transition structure for the gas-phase addition of CH₃C(O)OH to the OSiH₂OSiH₂OSiH₂ ring to form CH₃C(O)OSiH₂OSiH₂OSiH₂OH, singlet path; second reactant: a molecular model of a siloxane ring of three Si; surface modeled: silica
functional: ωB97X-D3(BJ)
Si-O distance (forming bond): 1.80 Å
Mayer bond order of the developing silicon–oxygen bond: 0.76

CHCCHCHC* fragmentation step giving CCHCHC* + CH* on an W(110) slab
functional: harmonic transition-state theory on RPBE//rev-vdW-DF2
log10(kf/s⁻¹) at 200 °C: 4.0
log10(kf/s⁻¹) at 300 °C: 5.7
log10(kf/s⁻¹) at 400 °C: 6.9
log10 of the backward rate constant in site⁻¹ s⁻¹ at 300 °C and unit coverages: 0.9

TiO₂:Ta,N (rutile, 1 Ta_Ti + 1 N_O in 16 f.u.), most stable configuration found, cell and ions fully relaxed, Cm symmetry
functional: GGA-PBEsol
remark: not checked against measurements
softest optical mode frequency at Γ (48 atoms per cell, LO-TO splitting not included): 46 1/cm
highest zone-centre optical phonon frequency in the 48-atom cell without LO-TO splitting: 846 1/cm

gas-phase dissociative electron attachment e⁻ + ZnEt(NMe2) → Zn(NMe2) + C2H5⁻
functional: r2SCAN-D4//ωB97X-D3(BJ)
remark: not checked against measurements
thermodynamic threshold (T = 0 K): 3.17 eV

dissociation of adsorbed SiH₄ to adsorbed SiH₃ and H on Rh(111) with 1.3 preadsorbed acetylacetonate ligands per nm², 1.57 nm² cell, acac: acetylacetonate
functional: optB88-vdW//rev-vdW-DF2
remark: the same calculation in rev-vdW-DF2 missed its lab check on clean surfaces' barriers; a bond is so stretched that an adsorbate may be little more than its pieces; an adsorbed state may be short-lived; the path may rise further; only an estimate, as no saddle converged; further bonds break past the saddle
reverse barrier referenced to the products adsorbed separately: 2.19 eV

hexagonal GaN, vacancy–Fe complex (Vac_{Ga}–Fe_{Ga}), charge -3, spin 5/2, about C1 symmetry, nucleus: N with 3 Ga at 1.91 to 1.94 Å and 1 Fe at 2.03 Å, 2.03 Å from the atom with the most spin
functional: PBEsol on HSE06 geometries
a_iso(¹⁴N): 6.31 MHz
axial part b of the ¹⁴N hyperfine interaction (A∥ = a_iso + 2b): 1.02 MHz
¹⁴N quadrupole coupling constant e²qQ/h: -0.88 MHz
Voronoi atomic spin population ρ: 0.154 electrons

wz-GaN with a cation-site Gd concentration of 33.3%, (0001) growth plane, -1% biaxial strain, one quasi-random Ga₃₂Gd₁₆N₄₈ simulation cell, free of domain walls
functional: r2SCAN+rVV10
remark: this method missed its lab check
substrate-clamped piezoelectric constant d33,f in the out-of-plane direction: 5.57 pm/V

AlB2-type NbB₂ in P6/mmm, DFT-r2SCAN optimised crystal structure
functional: r2SCAN + Boltzmann transport with a constant mean free path
remark: not checked against measurements
transverse orbital magnetoresistance Δρ/ρ at Bλ = 100 T nm (averaged over three axes): 1.0 %
transverse orbital magnetoresistance Δρ/ρ at Bλ = 1000 T nm (averaged over three axes): 24 %
longitudinal orbital MR (three-axis average, field × mean free path = 100 T nm): 0.41 %
longitudinal orbital MR (three-axis average, field × mean free path = 1000 T nm): 13 %

the aqueous conversion of [Ce(C4H4O6)(H2O)6]⁺ (dodecahedral, doublet, ligand bound by 2 carboxyl O, protonated at alcohol O ×2) to [Ce(C4H4O6)(H2O)7]⁺ (capped square antiprismatic, doublet, ligand bound by 2 carboxyl O, protonated at alcohol O ×2), balanced by liquid water; ligand, in any protonation state: L-tartrate
functional: ωB97M-V/SMD//B3LYP-D4 with 12 explicit outer waters and a learned potential's vibrations
remark: not checked against measurements; unsure by about 10 kJ/mol
ΔG° at 25 °C: 2.0 kJ mol⁻¹

a-InGaZnO₄ obtained at a quenching rate of 270 K ps⁻¹, O atom (bonded to 3 In and 1 Zn at 2.05 to 2.22 Å), quenched, defect-free, sample ID 4
functional: r2SCAN with semicore states
remark: such values missed their lab check; a learned potential made the glass
¹⁷O NMR quadrupolar coupling parameter C_Q: 1.66 MHz

single Na atom on freestanding 1T-PtS₂ monolayer with one S vacancy in the top S layer
functional: HSE06+rVV10 on r2SCAN+rVV10 geometries
remark: the same calculation in r2SCAN+rVV10 missed its lab check
Eb at the lowest-energy site, relative to the free atom (positive = bound): 2.69 eV
transition-state energy relative to the isolated atom, for passage through the sheet: 0.73 eV
energy of the most strongly bound site measured from the adatom state on the pristine sheet: -0.93 eV
energy relative to an adatom on the pristine sheet at the transition state for passing through: 2.49 eV

the aqueous equilibrium [VCl5(H2O)] + Cl⁻ ⇌ [VCl6]⁻ + H2O
functional: ωB97M-V/C-PCM//B3LYP-D4 with no outer waters
remark: the same calculation in ωB97M-V/SMD missed its lab check
log10 K_assoc at T = 25 °C: 4.3